First-principles data

According to r2SCAN, a Zn atom (bonded to 5 O; 2.37 Å from the defect) at interstitial H (charge +1; as a hydroxyl; nearest metals Zn at 2.3 Å, Zn at 2.4 Å, In at 2.5 Å, Ga at 2.7 Å and Ga at 3.4 Å) in amorphous InGaZnO4 of low density (5.53 g/cm³) (remark: such values missed their lab check; a learned potential made the glass) has a ⁶⁷Zn quadrupolar coupling constant C_Q of 13.9 MHz and an electric field gradient asymmetry parameter of 0.44.